Computed values

* K3Ba2PaSe6 [C2/m]: r2SCAN+rVV10 zz component of the Ba electric-field-gradient tensor in its principal axis system 5.85 ×10²¹ V/m², ηQ(Ba) 0.01, size of the Ba NMR quadrupolar coupling CQ 33.4 MHz, maximum barium nuclear quadrupole resonance (NQR) frequency 16.7 MHz, zz component of the Pa electric-field-gradient tensor in its principal axis system -2.65 ×10²¹ V/m², ηQ(Pa) 0.11
* YPd2B2C [I4/mmm]: r²SCAN zz component of the Y electric-field-gradient tensor in its principal axis system 1.17 ×10²¹ V/m², ηQ(Y) 0.00, zz component of the B electric-field-gradient tensor in its principal axis system -1.89 ×10²¹ V/m², ηQ(B) 0.00, size of the B NMR quadrupolar coupling CQ 1.86 MHz, maximum boron nuclear quadrupole resonance (NQR) frequency 0.929 MHz
* Cs2Np2O7 [C2/m]: r2SCAN+U zz component of the Cs electric-field-gradient tensor in its principal axis system 3.14 ×10²¹ V/m², ηQ(Cs) 0.00, size of the Cs NMR quadrupolar coupling CQ 0.260 MHz, maximum cesium nuclear quadrupole resonance (NQR) frequency 0.056 MHz
* Cs3Pb2PaSe6 [C2/m]: r2SCAN+rVV10 zz component of the Pb electric-field-gradient tensor in its principal axis system -2.42 ×10²¹ V/m², ηQ(Pb) 0.73, zz component of the Pa electric-field-gradient tensor in its principal axis system 8.96 ×10²¹ V/m², ηQ(Pa) 0.28
* Cs2B2S7 [C2/c]: r2SCAN+rVV10 zz component of the Cs electric-field-gradient tensor in its principal axis system 3.98 ×10²¹ V/m², ηQ(Cs) 0.49, size of the Cs NMR quadrupolar coupling CQ 0.330 MHz, maximum cesium nuclear quadrupole resonance (NQR) frequency 0.069 MHz, zz component of the B electric-field-gradient tensor in its principal axis system -0.22 ×10²¹ V/m², ηQ(B) 0.95
* FeV5O12 [P1]: r2SCAN+U zz component of the Fe electric-field-gradient tensor in its principal axis system 17.3 ×10²¹ V/m², ηQ(Fe) 0.29
* MoCrFe [R-3m]: r²SCAN zz component of the Fe electric-field-gradient tensor in its principal axis system -3.21 ×10²¹ V/m², ηQ(Fe) 0.17
* cadmium hafnate (CdHfO3) [Pnma]: r²SCAN zz component of the Cd electric-field-gradient tensor in its principal axis system -6.58 ×10²¹ V/m², ηQ(Cd) 0.16, zz component of the Hf electric-field-gradient tensor in its principal axis system 8.87 ×10²¹ V/m², ηQ(Hf) 0.06, size of the Hf NMR quadrupolar coupling CQ 723 MHz, maximum hafnium nuclear quadrupole resonance (NQR) frequency 155 MHz